r2SCAN meta-GGA predicts that Li3AlHfO5 (#8) has a formation energy per atom of -2.92 eV atom⁻¹. r2SCAN meta-GGA predicts that Fe(OH)2Cl (#113) has a net magnetization of 0.00 μ_B/atom. r2SCAN+U (U by linear response) gives CoMnS2 (#26) (element: Co) a r2SCAN bandgap with only the r2SCAN-derived Hubbard U of 2.60 eV. r2SCAN meta-GGA gives Tl2PtSe2 (#55) a bulk modulus K of 40 GPa.